compound, system, theory, remark, ΔE_mix vs. isostructural 2D HfS₂ and 2D HfSe₂ [meV atom⁻¹]
Hf2Se3S, sheet, TPSS, doubtful: it includes the strain energy of another functional's geometry, 0.458